First-principles data

Crystal & System & Theory & Remark & Mean Born effective charge of Na along a [e] & Mean Born effective charge of Na along b [e] & Mean Born effective charge of Na along c [e] & Mean Born effective charge of Ca along a [e] & Mean Born effective charge of Ca along b [e] & Mean Born effective charge of Ca along c [e] \\
\hline
perovskite CaTiO3 with 2 Na for Ca and 2 Ta for Ti in 8 formula units & one quasi-random cell, stress-free, space group P1, pseudocubic axes a ≤ b ≤ c & PBEsol on r2SCAN+rVV10 geometries & not checked against measurements & 1.12 & 1.12 & 1.08 & 2.40 & 2.41 & 2.49 \\